Calculated properties

Within PBEsol ΔSCF on r2SCAN+rVV10 geometries, an F atom (bonded to Ge, and to Cu of the surface; F-Ge 1.82 Å, F-surface Cu 2.11 Å) of intact adsorbed GeF4 on uncovered (111) face of copper (coverage = 1.14/nm2) (remark: not checked against measurements; at best metastable, as a reacted form is lower) is found to have a core-level F 1s binding-energy shift (relative to F bonded to Ge in gaseous GeF4, after adding the adsorbate-free surface's work function) of -5.07 eV.
An F atom (bonded to W, and to Al of the surface; F-W 2.05 Å, F-surface Al 1.89 Å; one of 2 alike) of intact adsorbed WF6 on clean RuAl(110) (coverage = 1.00/nm2) was studied in PBEsol ΔSCF on r2SCAN+rVV10 geometries (remark: not checked against measurements; partly dissociated, with a bond stretched by over 18%; at best metastable, as a reacted form is lower), where its core-level F 1s binding-energy shift (relative to F bonded to W in gaseous WF6, after adding the adsorbate-free surface's work function) equals -3.43 eV.
An F atom (bonded to N; one of 3 alike) of intact adsorbed NF3 on uncovered (111) face of rhodium (coverage = 1.01/nm2) was studied in r2SCAN ΔSCF on r2SCAN+rVV10 geometries (remark: not checked against measurements; at best metastable, as a reacted form is lower), where its core-level F 1s binding-energy shift (relative to F bonded to N in gaseous NF3, after adding the adsorbate-free surface's work function) equals -4.11 eV, its initial-state part of the F 1s shift (relative to F bonded to N in gaseous NF3, after adding the adsorbate-free surface's work function) equals 0.32 eV and its final-state (screening) part of the F 1s shift (relative to F bonded to N in gaseous NF3, after adding the adsorbate-free surface's work function) equals -4.43 eV.
Within PBEsol ΔSCF on r2SCAN+rVV10 geometries, an F atom (bonded to 3 Mg of the surface; accepting an H bond from O) of reacted HF (split into F (on Mg) and H2O (with OH from the slab, with no bond to the surface)) on (111) facet of MgO, hydroxylated to 13.1 bridging OH per nm² (coverage = 1.09/nm2) (remark: not checked against measurements; other products may be lower) is found to have a core-level F 1s binding-energy shift (relative to F bonded to H in gaseous HF) of -6.14 eV.